* monoclinic CdMgSi₂Sb₂P₂ (C2, No. 5): DFT (r2SCAN) density 4.100 g/cm³, mean distance to the nearest neighbour 2.438 Å, lattice constant a 8.473 Å, lattice constant b 11.15 Å, lattice constant c 5.897 Å, β of the conventional cell 133.6 °
* monoclinic AlAcLi₂Se₃S (Cm, No. 8): DFT (r2SCAN) density 4.789 g/cm³, mean distance to the nearest neighbour 2.470 Å, lattice constant a 7.917 Å, lattice constant b 9.795 Å, lattice constant c 6.207 Å, β of the conventional cell 129.3 °
* rhombohedral Ga₂S₃ (gallium(III) sulfide) (R3̄c, No. 167): DFT (r2SCAN) density 4.304 g/cm³, mean distance to the nearest neighbour 2.390 Å, lattice constant a 6.147 Å, lattice constant c 16.67 Å, mean distance from the Ga site to its 6 nearest neighbours 2.466 Å [observed: Ga2S3 (Cc): density = 3.7 g/cm³]
* SiSn (I212121): DFT-PBEsol density 4.577 g/cm³, mean distance to the nearest neighbour 2.497 Å, lattice constant a 5.967 Å, lattice constant b 5.977 Å, lattice constant c 11.95 Å, mean distance from the Sn site to its 2 nearest neighbours 2.605 Å